DFT results

| Compound | Symmetry | System | Theory | Mean distance to the nearest neighbour [Å] | Distance between the film's outermost nuclei [Å] | Shortest distance between two atoms [Å] |
|---|---|---|---|---|---|---|
| (0001)-oriented hexagonal Gd$_2$O$_3$ surface | P$\bar{3}$m1 | d$_{slab}$ = 5.8 Å | GGA-PBEsol | 2.303 | 4.172 | 2.232 |